DFT results

Q: What does DFT (r2SCAN) give for Zr4InSiC2 (P-6m2)?
A: The formation energy is -0.86 eV/atom.

Q: What does r²SCAN+rVV10 give for As₂Co₃PSc₆ (C2)?
A: The formation energy is -0.88 eV/atom.

Q: What does WC give for CaGe₂O₈Sr₃ (Amm2) (remark: doubtful: it includes the strain energy of another functional's geometry)?
A: The formation energy is -2.61 eV/atom.

Task: estimate the r²SCAN+D3(BJ) result for Al₂BaO₈Ti₂ (P3̄).
Answer: formation energy -3.31 eV/atom

Task: estimate the DFT (r2SCAN) result for CaMg₅Sn₆ (C2/m).
Answer: formation energy -0.18 eV/atom

Q: What does DFT (r2SCAN) give for Bi₂S₂Se (Immm)?
A: The formation energy is -0.37 eV/atom.

Task: estimate the BLYP result for O₃PtSr (R3̄) (remark: doubtful: it includes the strain energy of another functional's geometry).
Answer: formation energy -1.55 eV/atom

Q: What does DFT (LDA) give for CuAl2-type CuIn₂ (remark: doubtful: it includes the strain energy of another functional's geometry)?
A: The formation energy is -0.01 eV/atom.